First-principles data

At the PET-OMAD-S (machine-learned potential) level, GeSi3 [P2/m] (-1% uniaxial strain along [100]) shows a wavenumber of the lowest-lying optical phonon at the Brillouin zone centre (negative if imaginary) of 65.70 cm⁻¹.
At the GGA-PBEsol level, ordered BaHf0.5Zr0.5O3 [P4/mmm, No. 123] (under uniaxial strain of +0.75% in the [001] direction) shows a wavenumber of the lowest-lying optical phonon at the Brillouin zone centre (negative if imaginary) of 84.09 cm⁻¹ and an average high-frequency dielectric constant of 4.836.
According to SevenNet-0 (machine-learned potential), LaYAl2O6 [P4/mmm, No. 123] has a wavenumber of the lowest-lying optical phonon at the Brillouin zone centre (negative if imaginary) of -85.95 cm⁻¹.
According to GGA-PBE, ordered Na1.5Li1.5Bi [P3m1, No. 156] has a wavenumber of the lowest-lying optical phonon at the Brillouin zone centre (negative if imaginary) of 32.50 cm⁻¹.
At the r²SCAN level, Ga2AlAsSb2 [P3m1, No. 156] shows a wavenumber of the lowest-lying optical phonon at the Brillouin zone centre (negative if imaginary) of 44.74 cm⁻¹.
According to GGA-PBE, InGaO3 [R3c, No. 161] has a wavenumber of the lowest-lying optical phonon at the Brillouin zone centre (negative if imaginary) of 126.9 cm⁻¹.
At the PET-OMat-S (machine-learned potential) level, hexagonal tungsten carbide [P-6m2, No. 187] (under biaxial strain of +1% in the (0001) plane, other dimensions fixed) shows a wavenumber of the lowest-lying optical phonon at the Brillouin zone centre (negative if imaginary) of 545.6 cm⁻¹.
At the GGA-PBEsol level, ordered Mg0.75Zn0.25O [Pmm2, No. 25] (+1.5% (010) biaxial strain) shows a wavenumber of the lowest-lying optical phonon at the Brillouin zone centre (negative if imaginary) of 94.28 cm⁻¹, an average high-frequency dielectric constant of 3.415 and a mean long-wavelength refractive index of 1.848.
According to GGA-PBEsol, VCoSi [F-43m] has a wavenumber of the lowest-lying optical phonon at the Brillouin zone centre (negative if imaginary) of 308.7 cm⁻¹ and an optical birefringence (extraordinary minus ordinary) of 0.000.
According to CHGNet 0.3.0 (machine-learned potential), CaHf4O8 [R-3m, No. 166] (remark: doubtful: it relaxed to a cell whose proportions differ from the given one's by over 8%) has a wavenumber of the lowest-lying optical phonon at the Brillouin zone centre (negative if imaginary) of -26.60 cm⁻¹.
According to GGA-PBE, chalcopyrite silver aluminum selenide [I-42d, No. 122] (-1.5% (100) biaxial strain) has a wavenumber of the lowest-lying optical phonon at the Brillouin zone centre (negative if imaginary) of 23.84 cm⁻¹.
According to PET-MAD-S 1.6 (machine-learned potential), Cu2AuBi [F-43m] has a wavenumber of the lowest-lying optical phonon at the Brillouin zone centre (negative if imaginary) of 47.12 cm⁻¹.
At the GFN1-xTB (tight binding) level, Ga4NP3 [P-4m2, No. 115] (applied [100]–[001] shear of +2.25%) shows a wavenumber of the lowest-lying optical phonon at the Brillouin zone centre (negative if imaginary) of 76.85 cm⁻¹.
At the MACE-MPA-0 (machine-learned potential) level, ordered Ca0.5Sr0.5NbO3 [Pmm2, No. 25] shows a wavenumber of the lowest-lying optical phonon at the Brillouin zone centre (negative if imaginary) of 58.23 cm⁻¹.
According to GGA-PBE, InGaAlAs3 [P3m1, No. 156] has a wavenumber of the lowest-lying optical phonon at the Brillouin zone centre (negative if imaginary) of 51.52 cm⁻¹.
At the GFN1-xTB (tight binding) level, ordered Ge0.75Si0.25 [R3m, No. 160] (under biaxial strain of -2.25% in the (0001) plane, other dimensions fixed) shows a wavenumber of the lowest-lying optical phonon at the Brillouin zone centre (negative if imaginary) of 51.63 cm⁻¹.